## Sr$_3$GeO [No. 62], +2.4% uniaxial deformation along [010]
DFT-LDA results
calculated band gap: 0.2 eV

## VMo$_2$C$_2$ [No. 166]
r2SCAN+rVV10 results
calculated band gap: 0.0 eV

## Ti$_5$TaCo$_6$ [No. 65]
DFT (PBEsol) results
calculated band gap: 0.0 eV

## V3Si2C2N3 [R3m]
r2SCAN meta-GGA results
remark: doubtful
calculated band gap: 0.0 eV